Calculated properties

| compound | space group | case | theory | result |
|---|---|---|---|---|
| SnS2 | - | ultrathin sheet, +1% uniaxial strain along the shortest lattice vector | DFT-PBEsol | strain-induced change in total energy 0.685 meV per atom; 2D uniaxial stress σ (positive in tension) 0.681 N/m |
| Al2AsP | P-4m2 | +3% [001] uniaxial strain | DFT (LDA) | strain-induced change in total energy 4.882 meV per atom; stress along the uniaxial loading direction (positive for tension) 2.576 GPa |
| VLuS4 | I41/amd | -2% [110] uniaxial strain | PET-OMat-S+D3(BJ) (machine-learned potential) | strain-induced change in total energy 0.579 meV per atom; stress along the uniaxial loading direction (positive for tension) -0.398 GPa |
| stannite-type GaZn2CuS4 | - | -1.5% [001] uniaxial strain | PET-OMat-S (machine-learned potential) | strain-induced change in total energy 0.809 meV per atom; stress along the uniaxial loading direction (positive for tension) -0.880 GPa |
| NbPBr | P-6m2 | +0.75% biaxial strain in the (0001) plane | PBE+D3(BJ) | strain-induced change in total energy 0.713 meV per atom; mean biaxial stress (tension positive) 0.707 GPa |
| NbP | P-6m2 | -1.5% biaxial strain in the (10-10) plane | PET-OMAD-S (machine-learned potential) | strain-induced change in total energy 7.184 meV per atom; mean biaxial stress (tension positive) -4.809 GPa |
| GeSc2Se2Te2 | I-4m2 | +2.25% [100] uniaxial strain | PET-OMAD-S (machine-learned potential) | strain-induced change in total energy 5.015 meV per atom; stress along the uniaxial loading direction (positive for tension) 2.667 GPa |
| Sn3TiS4Se4 | C2/m | +2.4% [001] uniaxial strain | PET-OMat-S (machine-learned potential) | strain-induced change in total energy 2.655 meV per atom; stress along the uniaxial loading direction (positive for tension) 1.398 GPa |
| Mg2SiO4 | P-3m1 | under biaxial strain of +3% in the (10-10) plane, other dimensions fixed | PET-OMat-S+D3(BJ) (machine-learned potential) | strain-induced change in total energy 17.86 meV per atom; mean biaxial stress (tension positive) 8.454 GPa |
| SnSSe | - | ultrathin sheet, +1% equibiaxial in-plane strain | DFT-PBEsol | strain-induced change in total energy 1.872 meV per atom; mean normal membrane stress (tension positive) 0.787 N/m |
| CrSi2 | P6422 | +2.4% [0001] uniaxial strain, lateral dimensions fixed | PET-OMat-S+D3(BJ) (machine-learned potential) | strain-induced change in total energy 7.448 meV per atom; stress along the uniaxial loading direction (positive for tension) 8.443 GPa |
| Hg2STe | P-4m2 | +0.5% uniaxial strain along [001] | DFT-PBEsol | strain-induced change in total energy 0.057 meV per atom; stress along the uniaxial loading direction (positive for tension) 0.119 GPa |
| SnZrHfGeO8 | Pm | -1% [001] uniaxial strain | PET-OMat-S (machine-learned potential) | strain-induced change in total energy 0.555 meV per atom; stress along the uniaxial loading direction (positive for tension) -1.454 GPa |
| TiPbO3 | P4mm | biaxial ε_∥ = +2.4%, (001) plane | DFT (LDA) | strain-induced change in total energy 10.90 meV per atom; mean biaxial stress (tension positive) 6.326 GPa |
| NiPdSi2 | Pmc21 | -2.4% [100] uniaxial strain, lateral dimensions fixed | PET-MAD-S 1.6 (machine-learned potential) | strain-induced change in total energy 4.433 meV per atom; stress along the uniaxial loading direction (positive for tension) -4.492 GPa |
| CuAgHf4 | C2/m | -1% [001] uniaxial strain | MACE-MPA-0 (machine-learned potential) | strain-induced change in total energy 0.822 meV per atom; stress along the uniaxial loading direction (positive for tension) -1.332 GPa |